First-principles data

* the reaction Ru(acac)2(CO)2(g) + 2 BH3(g) → Ru(s) + 2 BH2OC(CH3)(CHC(CH3)(O))(g) + 1/2 C2H4(g) + CO2(g), acac: acetylacetonate: r2SCAN+rVV10//rev-vdW-DF2 (remark: this method missed its lab check, putting depositions too far uphill) reaction energy (electronic) -4.06 eV, reaction free energy at 200 °C with each gas at 1 bar -4.11 eV, reaction free energy at 300 °C with each gas at 1 bar -4.16 eV, reaction free energy at 400 °C with each gas at 1 bar -4.21 eV
* the reaction Co(acac)3(g) + 2 SiCl4(g) + 5/2 H2(g) → CoSi2(s) + 2 CH2CO(g) + 7/2 C2H4(g) + 4 CO(g) + 8 HCl(g), acac: acetylacetonate: optB88-vdW//rev-vdW-DF2 (remark: this method missed its lab check, putting depositions too far uphill) reaction energy (electronic) 15.92 eV, reaction free energy at 200 °C with each gas at 1 bar 5.60 eV, reaction free energy at 300 °C with each gas at 1 bar 3.67 eV, reaction free energy at 400 °C with each gas at 1 bar 1.77 eV
* the reaction 2 MoO2Cl2(g) + SiH(CH3)3(g) → Mo(s) + MoOCl2(g) + SiCl2(g) + 3 CO(g) + 5 H2(g): RPBE//rev-vdW-DF2 (remark: this method missed its lab check, putting depositions too far uphill) reaction energy (electronic) 9.15 eV, reaction free energy at 200 °C with each gas at 1 bar 3.61 eV, reaction free energy at 300 °C with each gas at 1 bar 2.66 eV, reaction free energy at 400 °C with each gas at 1 bar 1.71 eV
* the reaction Rh(CH2CHCH2)3(g) + 9 HCOOH(g) → Rh(s) + 18 CO(g) + 33/2 H2(g): optB88-vdW//rev-vdW-DF2 (remark: this method missed its lab check, putting depositions too far uphill) reaction energy (electronic) 19.85 eV, reaction free energy at 200 °C with each gas at 1 bar -0.29 eV, reaction free energy at 300 °C with each gas at 1 bar -3.63 eV, reaction free energy at 400 °C with each gas at 1 bar -6.99 eV